Q: What does PBEsol give for monoclinic Cd$_{4}$SSe$_{3}$ in Pm (+1.6% biaxial strain in the (001) plane)?
A: The lowest optical phonon at the zone centre (negative if imaginary) is 35.73 cm⁻¹.

Q: What does SevenNet-l3i5+D3(BJ) (machine-learned potential) give for tetragonal Ba$_{2}$HFCl$_{2}$ in P-4m2 (on the lattice of Sr2HFCl2)?
A: The lowest optical phonon at the zone centre (negative if imaginary) is 75.01 cm⁻¹.

Q: What does PBEsol give for In2Al2PSb3 in R3m (-2% biaxial strain in the (0001) plane)?
A: The lowest optical phonon at the zone centre (negative if imaginary) is 26.28 cm⁻¹.

Task: estimate the PET-OMat-S (machine-learned potential) result for LiNbO3-type MgTiO3 in R3c.
Answer: lowest optical phonon at the zone centre (negative if imaginary) 225.7 cm⁻¹, mean lattice thermal conductivity at 300 K 9.293 W/(m K), lattice thermal conductivity across the c axis at 300 K 9.360 W/(m K), lattice thermal conductivity along the c axis at 300 K 9.159 W/(m K) and mean lattice thermal conductivity at 300 K with a single isotope of each element 9.379 W/(m K)
When MgTiO3 (R-3) is measured, the thermal conductivity is 6.7 W/(m K) (ceramic, 298 K, 1.7% porosity).

Q: What does r²SCAN give for tetragonal Ba$_{2}$TaSnO$_{6}$ in P4/mmm (-0.75% uniaxial strain along [110])?
A: The lowest optical phonon at the zone centre (negative if imaginary) is 70.49 cm⁻¹.

Task: estimate the PBEsol result for Ru2Cu2Zn3Cd in Fmmm (+2% biaxial strain in the (001) plane, other dimensions held).
Answer: lowest optical phonon at the zone centre (negative if imaginary) 57.37 cm⁻¹

Task: estimate the PBEsol result for GeSn6C in P3m1.
Answer: lowest optical phonon at the zone centre (negative if imaginary) 22.44 cm⁻¹

Q: What does r²SCAN give for orthorhombic VRu$_{5}$ in Cmmm?
A: The lowest optical phonon at the zone centre (negative if imaginary) is 128.5 cm⁻¹.

Q: What does PBEsol give for Hf2InAl in I-4m2?
A: The lowest optical phonon at the zone centre (negative if imaginary) is 100.4 cm⁻¹, the resistivity from phonons at 300 K (in the basal plane) is 34.65 μΩ cm, the resistivity from phonons at 300 K (along c) is 21.61 μΩ cm, the electron-phonon coupling constant λ is 0.187 and the electrons' mean free path at 300 K is 10.93 nm.

Q: What does LDA give for trigonal CsKPdC$_{2}$ in P3m1 (on the lattice of RbKPdC2)?
A: The lowest optical phonon at the zone centre (negative if imaginary) is 41.25 cm⁻¹.

Q: What does HSE06 give for La3Au3SbP2H3 in R3?
A: The lowest optical phonon at the zone centre (negative if imaginary) is 55.14 cm⁻¹.

Q: What does PBEsol give for RbK2I3 in P-3m1?
A: The lowest optical phonon at the zone centre (negative if imaginary) is 40.10 cm⁻¹, the mean electronic relative permittivity is 2.924, the long-wavelength refractive index (mean over directions) is 1.710 and the birefringence (extraordinary less ordinary index) is 0.002.

Q: What does r²SCAN+rVV10 give for monoclinic SnGeSeTe in P2$_{1}$/m (+2% uniaxial strain along [010])?
A: The lowest optical phonon at the zone centre (negative if imaginary) is 27.17 cm⁻¹.

Task: estimate the r²SCAN result for chalcopyrite AgInSe$_{2}$ in I-42d.
Answer: lowest optical phonon at the zone centre (negative if imaginary) 24.25 cm⁻¹, mean lattice thermal conductivity at 300 K 1.041 W/(m K), lattice thermal conductivity across the c axis at 300 K 1.042 W/(m K), lattice thermal conductivity along the c axis at 300 K 1.039 W/(m K) and mean lattice thermal conductivity at 300 K with a single isotope of each element 1.044 W/(m K)
When it is measured, the thermal conductivity is 3 W/(m K) (chalcopyrite, 300 K).

Q: What does MACE-MPA-0 (machine-learned potential) give for tetragonal YSc$_{2}$InN$_{4}$ in I-4m2?
A: The lowest optical phonon at the zone centre (negative if imaginary) is 142.1 cm⁻¹.

Task: estimate the SevenNet-l3i5 (machine-learned potential) result for orthorhombic Na$_{4}$Br$_{2}$IClF$_{4}$ in Amm2.
Answer: lowest optical phonon at the zone centre (negative if imaginary) 38.44 cm⁻¹

Task: estimate the r²SCAN+D3(BJ)-ATM result for trigonal KIrTe$_{2}$ in P-3m1.
Answer: lowest optical phonon at the zone centre (negative if imaginary) 97.77 cm⁻¹, mean electronic relative permittivity 10.62 and long-wavelength refractive index (mean over directions) 3.259

Q: What does PET-OMat-S (machine-learned potential) give for tetragonal Sr$_{2}$FeO$_{2}$F$_{2}$ in I4/mmm (-3.6% uniaxial strain along [110])?
A: The lowest optical phonon at the zone centre (negative if imaginary) is 112.8 cm⁻¹.

Task: estimate the MACE-MPA-0 (machine-learned potential) result for tetragonal Pb$_{2}$ScTaO$_{6}$ in P4/mmm.
Answer: lowest optical phonon at the zone centre (negative if imaginary) -142.2 cm⁻¹

Task: estimate the PBEsol result for cubic LiCaCoH$_{6}$ in F-43m (-2% biaxial strain in the (110) plane).
Answer: lowest optical phonon at the zone centre (negative if imaginary) 190.0 cm⁻¹, mean electronic relative permittivity 4.664 and long-wavelength refractive index (mean over directions) 2.159

Task: estimate the PET-OMAD-S (machine-learned potential) result for Hg4SSeTe2 in P3m1.
Answer: lowest optical phonon at the zone centre (negative if imaginary) 13.56 cm⁻¹

Q: What does r²SCAN give for orthorhombic Cs$_{3}$Li$_{2}$I$_{5}$ in Imm2?
A: The lowest optical phonon at the zone centre (negative if imaginary) is 25.65 cm⁻¹, the mean electronic relative permittivity is 3.076 and the long-wavelength refractive index (mean over directions) is 1.754.

Task: estimate the PET-OMAD-S (machine-learned potential) result for monoclinic Ti$_{3}$Mo$_{5}$ in C2.
Answer: lowest optical phonon at the zone centre (negative if imaginary) 170.2 cm⁻¹

Task: estimate the rVV10 result for trigonal Cr$_{2}$S$_{3}$Se in P3m1 (at 6 GPa).
Answer: lowest optical phonon at the zone centre (negative if imaginary) 46.12 cm⁻¹

Q: What does MACE-MPA-0 (machine-learned potential) give for B1 CdS (+1% biaxial strain in the (110) plane)?
A: The lowest optical phonon at the zone centre (negative if imaginary) is 99.42 cm⁻¹.

Q: What does SevenNet-l3i5 (machine-learned potential) give for Pt3AuInSn in P3m1?
A: The lowest optical phonon at the zone centre (negative if imaginary) is 41.65 cm⁻¹.

Q: What does r²SCAN give for KRbH2F4 in I422 (at 4 GPa)?
A: The lowest optical phonon at the zone centre (negative if imaginary) is 64.26 cm⁻¹, the mean electronic relative permittivity is 1.980, the long-wavelength refractive index (mean over directions) is 1.407 and the birefringence (extraordinary less ordinary index) is -0.017.

Task: estimate the MACE-MPA-0 (machine-learned potential) result for D022 Ni$_{3}$Al.
Answer: lowest optical phonon at the zone centre (negative if imaginary) 173.8 cm⁻¹

Q: What does SG4 give for BaAuSeF in P4/nmm?
A: The lowest optical phonon at the zone centre (negative if imaginary) is -51.64 cm⁻¹.

Task: estimate the PET-OMat-S (machine-learned potential) result for orthorhombic Ti$_{2}$BN in Cmcm.
Answer: lowest optical phonon at the zone centre (negative if imaginary) 180.3 cm⁻¹

Task: estimate the MACE-MPA-0 (machine-learned potential) result for B19 TiAu in Pmma.
Answer: lowest optical phonon at the zone centre (negative if imaginary) 58.51 cm⁻¹

Task: estimate the PET-MAD-S 1.6 (machine-learned potential) result for orthorhombic NbW$_{2}$Si$_{6}$ in C222.
Answer: lowest optical phonon at the zone centre (negative if imaginary) 157.4 cm⁻¹